Calculated properties

Al₅NAs₂Sb₂ [R3m] by MACE-MPA-0 (machine-learned potential) (remark: without LO-TO splitting) → maximum zone-center phonon frequency (no LO-TO splitting) 648 cm⁻¹